When the band of the Hf-O stretch of OH bonded to Hf (one mode per cell) at the reacting site after the step O-H* + RuCp2 → O-Ru(C5H5)* + CpH on HfO2(-111) (monoclinic, hydroxylated, terminal OH 2.3/nm², bridging OH 2.3/nm²) (simulation cell of 1.3 nm²) is calculated with r2SCAN+rVV10 (remark: the product may have lower forms), the mean bond length ⟨r⟩ of the stretching bonds is 2.027 Å and the Cartesian force constant of the bonded pair projected onto the bond axis is 13.0 eV/Å².
We ran PBEsol on a cluster of 3 Al atoms on α-cristobalite SiO2(101) terminated by 2.4 OSi(CH3)3 and 2.4 OH groups per square nanometer (most stable cluster geometry obtained, surface reaction not included) (remark: the same calculation in r2SCAN+rVV10 missed its lab check; may include a change of the surface itself; an atom lies within the surface; includes the cost of raising sunken adatoms to the surface; rests on an intact structure that is metastable against reacting with the surface) and found that its energy gain per atom on clustering of isolated adatoms (positive if clustering is favorable) is 0.85 eV and its single-atom removal energy, referenced to an isolated adatom on the surface is 1.77 eV.